First-principles data

Task: estimate the LDA result for SnSb2O6 [R3] (R3 order with 35% unlike pairs) (remark: doubtful: it includes the strain energy of another functional's geometry).
Answer: energy measured from that of the R3 ordering with an unlike-pair fraction of 50% 4.303 meV per atom

Q: What does revTPSS give for rhombohedral In3AlO6 [R-3] (R3 order with 12% unlike pairs) (remark: doubtful: it includes the strain energy of another functional's geometry)?
A: The energy measured from that of the R3 ordering with an unlike-pair fraction of 50% is 26.24 meV per atom.

Task: estimate the GGA-PBE result for rhombohedral Al3InO6 [R-3] (R-3 order with 12% unlike pairs).
Answer: energy measured from that of the R3 ordering with an unlike-pair fraction of 50% 0.528 meV per atom